interfacial B in the Rh(111)/N-TiN(111) coincidence interface (N-terminated TiN), 1 solute per 1.00 nm², 16:13 surface unit cell match, twist angle 13.9°, TiN strain -0.4% and -0.4% / r²SCAN (remark: not checked against measurements; an idealized interface, with no sites tried inside the TiN) / ΔE$_{seg}$ for the lowest-energy segregation site, bulk Rh interstitial reference (negative = attractive): -0.16 eV
B at the Σ9 (221)[1-10] symmetric tilt grain boundary in fcc Rh, one solute atom per 0.87 nm² / r²SCAN (remark: this method missed its lab check) / ΔE$_{seg}$ for the lowest-energy segregation site, bulk Rh interstitial reference (negative = attractive): -1.08 eV
O at the Rh(111)/TaN(0001) coincidence interface with Ta-terminated WC-type TaN, lowest-energy interstitial site, 1 solute per 1.00 nm², 16:13 surface-cell coincidence, twist 13.9°, TaN strain 1.5% and 1.5% / r²SCAN (remark: not checked against measurements; an idealized interface, with no sites tried inside the TaN) / energy of the segregated solute minus that of the solute on an interstitial site in bulk Rh: -3.69 eV
N impurity at a coherent Rh(111)–Ru(0001) interface, most strongly binding interstitial site, one solute atom every 0.75 nm², supercell of 1:1 surface cells, 0° in-plane rotation, -0.6% and -0.6% strain on the Ru side / r²SCAN (remark: not checked against measurements; an idealized interface, with no sites tried inside the Ru) / energy of the segregated solute minus that of the solute on an interstitial site in bulk Rh: -0.14 eV
O at the coincidence interface of Rh(111) with O-terminated α-quartz SiO2(0001), 1 solute per 0.81 nm², 13:4 surface unit cell match, twist angle 13.9°, SiO$_2$ strain -1.5% and -1.5% / RPBE (remark: not checked against measurements; an idealized interface, with no sites tried inside the SiO2) / ΔE$_{seg}$ for the lowest-energy segregation site, bulk Rh interstitial reference (negative = attractive): -2.05 eV
C at the coincidence interface of Rh(111) with bcc Ta(110), one solute atom per 0.75 nm², matched at 6:5 surface cells, rotated by 19.5°, Ta strained by -0.4% and -2.4% / r²SCAN (remark: not checked against measurements; an idealized interface, with no sites tried inside the Ta) / ΔE$_{seg}$ for the lowest-energy segregation site, bulk Rh interstitial reference (negative = attractive): -0.96 eV
H at the Rh(111)/bilayer graphene coincidence interface, most stable interstitial site, one solute atom per 0.81 nm², matched at 13:16 surface cells, rotated by 13.9°, graphene strained by -1.6% and -1.6% / r2SCAN+rVV10 (remark: not checked against measurements; an idealized interface, with no sites tried inside the graphene) / energy of the segregated solute minus that of the solute on an interstitial site in bulk Rh: -0.78 eV
N at the coincidence interface of Rh(111) with N-terminated wurtzite AlN(000-1), 1 solute per 0.75 nm², 4:3 surface unit cell match, twist angle 30°, AlN strain -0.1% and -0.1% / GGA-PBEsol (remark: not checked against measurements; an idealized interface, with no sites tried inside the AlN) / ΔE$_{seg}$ for the lowest-energy segregation site, bulk Rh interstitial reference (negative = attractive): -0.29 eV
O solute at the CSL-matched Rh(111)‖Ti(0001) interface, A = 1.00 nm² per solute, coincidence lattice of 16:13 surface meshes, azimuthal rotation 13.9°, Ti strained by 1.6% and 1.6% / r²SCAN (remark: not checked against measurements; an idealized interface, with no sites tried inside the Ti; a lower structure may exist) / ΔE$_{seg}$ for the lowest-energy segregation site, bulk Rh interstitial reference (negative = attractive): -5.73 eV
O at the Rh(111)/β-Si$_3$N$_4$(0001) coincidence interface, solute occupying an Rh site 0.2 Å from the interface plane, one per 1.56 nm², surface cells matched 25:3, rotated by 30°, Si$_3$N$_4$ strained 2% and 2% / r²SCAN (remark: not checked against measurements; an idealized interface, with no sites tried inside the Si3N4; the solute relaxes over 1 Å off that site) / energy of the segregated solute minus that of the solute on an interstitial site in bulk Rh: -2.39 eV